Calculated properties

formula	space group	system	theory	remark	surface formation energy [J m⁻²]
ordered LiBaP0.5Sb0.5(11-20) surface	P-6m2	slab thickness = 4.7 Å	DFT-HSE06	-	0.51
EuCuGa3(100) surface	I4mm	slab thickness = 4.2 Å	DFT-r2SCAN	not the ground state	1.10
ordered In0.8Ga0.2P0.2As0.8(010) surface	Cm	slab thickness = 6.3 Å	MACE-MPA-0 (machine-learned potential)	-	0.50
HfNb2Ge(001) surface	Cmcm	slab thickness = 6.1 Å	DFT-r2SCAN	-	2.38
MnCo2Ga3	P4/mmm	(110) surface, 3.9 Å film	DFT-HSE06	doubtful: it includes the strain energy of another functional's geometry	0.67
NiAuIn2(10-10) surface	P-3m1	slab thickness = 7.2 Å	DFT-PBEsol	-	0.92
SrGeSe3(001) surface	C2/m	slab thickness = 4.7 Å	DFT (LDA)	doubtful: it includes the strain energy of another functional's geometry	0.27
ordered CuTe0.5Se1.5(010) surface	Cc	slab thickness = 11.4 Å	DFT-PBEsol	-	0.20
InBiTe(010) surface	Pnma	slab thickness = 4.4 Å	vdW-DF3-opt2	doubtful: it includes the strain energy of another functional's geometry	0.43
Sr4RhAg	C2/c	(110) surface, 14.3 Å film	DFT-PBEsol	-	0.47
La3PtTe2	I4/mmm	(100) surface, 4.5 Å film	PET-OMat-S (machine-learned potential)	-	0.67
Hf4PdCu	P4/mmm	(110) surface, 6.7 Å film	N12	doubtful: it includes the strain energy of another functional's geometry	2.11